Compound & Case & Theory & Remark & Contact hyperfine parameter for O-17 [MHz] & ¹⁷O hyperfine tensor eigenvalue closest to zero [MHz] & Intermediate-magnitude ¹⁷O A-tensor principal component [MHz] & Principal value of A(¹⁷O) with the largest magnitude [MHz] \\
\hline
low-density a-InGaZnO4 (ρ = 5.24 g/cm³) & O atom (neighbours Ga at 1.82 Å (which has 3 O), Zn at 1.92 Å (4 O), In at 2.24 Å (6 O); 1.96 Å from the defect) at an O vacancy (charge +1; the missing O was bonded to 1 Ga and 2 Zn; nearest metals Ga at 1.5 Å, Zn at 1.8 Å, Zn at 2.1 Å, Zn at 3.4 Å and Ga at 3.6 Å) & DFT (r2SCAN) & not checked against measurements; a learned potential made the glass; this form is never the stable one in HSE06 & -48.5 & -35.6 & -35.8 & -74.0 \\